sixth intermediate in the aqueous cleavage of the Si-N bond of Si(NH2)3-NHSi(CH3)3 (a cluster model of SiCN) by water (helped by H3PO4), 3 further explicit waters, etchant at 1 mol/L, associative path; at this point: adduct; B3LYP-D4/C-PCM; Si-N distance (bond to the leaving group) 1.932 Å
third intermediate in the aqueous cleavage of the Si-N bond of Si(NH2)3-NHSi(OH)3 (a cluster model of silicon nitride) by HF, 3 further explicit waters, etchant at 1 mol/L, associative path; at this point: adduct; B3LYP-D4/C-PCM; Si-N distance (bond to the leaving group) 2.130 Å; Si-F distance (new bond) 1.706 Å; angle between the new bond and the bond to the leaving group 178 degrees
third transition state in the aqueous cleavage of the Si-N bond of Si(NH2)3-NHSiH3 (a cluster model of silicon nitride) by F⁻ with NH4⁺, 3 further explicit waters, etchant at 1 mol/L, its parts already together, associative path; at this point: Si-N breaks; B3LYP-D4/C-PCM; Si-N distance (bond to the leaving group) 2.558 Å; magnitude of the imaginary frequency 94 cm-1
third transition state in the aqueous cleavage of the Si-N bond of SiF3-N(SiH3)2 (a cluster model of silicon nitride) by HF with acetic acid, 3 further explicit waters, etchant at 1 mol/L, its parts already together, associative path; at this point: Si-O forms; B3LYP-D4/C-PCM; Si-N distance (bond to the leaving group) 1.955 Å; magnitude of the imaginary frequency 62 cm-1; Si-O distance (forming bond) 3.154 Å; angle between the forming bond and the bond to the leaving group 91 degrees
the third transition state in the aqueous cleavage of the Si-N bond of Si(NH2)(OH)2-N(SiH3)2 (a cluster model of silicon nitride) by acid hydrolysis with H3O⁺, 3 further explicit waters, etchant at 1 mol/L, associative path; at this point: H transfer; B3LYP-D4/C-PCM; Si-N distance (bond to the leaving group) 1.865 Å; magnitude of the imaginary frequency 665 cm-1
the fifth transition state in the aqueous cleavage of the Si-N bond of Si(SiH3)(NH2)2-NHSiH3 (a cluster model of silicon-rich nitride) by HF with H3O⁺, 3 further explicit waters, etchant at 1 mol/L, its parts already together, associative path; at this point: Si-N breaks; B3LYP-D4/C-PCM; Si-N distance (bond to the leaving group) 2.624 Å; magnitude of the imaginary frequency 95 cm-1
third intermediate in the aqueous cleavage of the Si-N bond of Si(NHSiH3)2F-NHSiH3 (a cluster model of silicon nitride) by HF with H3PO4, 3 further explicit waters, etchant at 1 mol/L, its parts already together, associative path; at this point: adduct; B3LYP-D4/C-PCM; Si-N distance (bond to the leaving group) 1.935 Å; Si-O distance (new bond) 1.890 Å; angle between the new bond and the bond to the leaving group 87 degrees
the fifth intermediate in the aqueous cleavage of the Si-N bond of Si(NH2)2F-NHSiH3 (a cluster model of silicon nitride) by HF, 6 further explicit waters, etchant at 1 mol/L, associative path; at this point: adduct; B3LYP-D4/C-PCM; Si-N distance (bond to the leaving group) 1.923 Å; Si-O distance (new bond) 1.716 Å; angle between the new bond and the bond to the leaving group 94 degrees
third intermediate in the aqueous cleavage of the Si-N bond of SiF3-NHSiH3 (a cluster model of silicon nitride) by water (helped by acetic acid), 3 further explicit waters, etchant at 1 mol/L, associative path; at this point: adduct; B3LYP-D4/C-PCM; Si-N distance (bond to the leaving group) 1.956 Å; Si-O distance (new bond) 1.643 Å; angle between the new bond and the bond to the leaving group 88 degrees
the third intermediate in the aqueous cleavage of the Si-N bond of Si(NH2)F2-NHSiH3 (a cluster model of silicon nitride) by water (helped by H3PO4), 3 further explicit waters, etchant at 1 mol/L, associative path; at this point: adduct; B3LYP-D4/C-PCM; Si-N distance (bond to the leaving group) 1.929 Å
the fourth transition state in the aqueous cleavage of the Si-N bond of Si(NH2)3-NHSiH3 (a cluster model of silicon nitride) by HF with H3O⁺, 3 further explicit waters, etchant at 1 mol/L, its parts already together, associative path; at this point: H transfer; B3LYP-D4/C-PCM; Si-N distance (bond to the leaving group) 1.885 Å; magnitude of the imaginary frequency 615 cm-1
transition state of the gas-phase reaction Si(CH3)3(NHSi(CH3)3) + cyclo[CH2SiH2CH2SiH2] → Si(CH3)3(CH2SiH2CH2SiH2NHSi(CH3)3), singlet path; second reactant: a molecular model of a carbosilane ring of two Si; surface modeled: a low-k organosilicate; ωB97X-D3(BJ); Si-N distance (breaking bond) 1.87 Å; Si-N Mayer bond order (breaking bond) 0.73; Si-C distance (breaking bond) 2.54 Å; Si-C Mayer bond order (breaking bond) 0.33; Si-C distance (forming bond) 2.57 Å; Si-C Mayer bond order (forming bond) 0.39